| crystal | space group | method | result |
|---|---|---|---|
| 2H-molybdenum(IV) sulfide | - | DD-r²SCANH with spin-orbit coupling | computed band gap 1.41 eV |
| H/Ge1Si1/H (n_e = 5×10¹² cm⁻²) | - | LDA (rigid bands) | Stark shift of the gap 11 meV |
| cubic PdAsS | P2_13 | r2SCAN | density 6.59 g/cm³; energy above competing phases -50 meV/atom; cohesive energy 3.72 eV/atom; states at Fermi level 0.48 per eV per atom |
| hexagonal CsSb4O6I | P6/mmm | HSE06+D3 | computed band gap 3.22 eV |